DFT results

At the DFT (r2SCAN) level, the (0 0 1) face of MnSc₂Si₂Ti (#115) (21.1 Å thick) (remark: doubtful) shows a computed band gap of 0.0 eV.